## a single Co adatom at a B step (with a triangular microfacet) of Rh(111)
r2SCAN+rVV10 results
remark: the slab's magnetism may be an artefact
E(step foot) − E(terrace): -0.800 eV

## single Pt atom adsorbed at a close-packed step of Cu(100)
r2SCAN+rVV10 results
E(step foot) − E(terrace): -0.561 eV

## single Ir adatom at an A-type step on Ir(111) with Ti in every other edge site
r2SCAN+rVV10 results
remark: the added element's arrangement is assumed
E(step foot) − E(terrace): -1.738 eV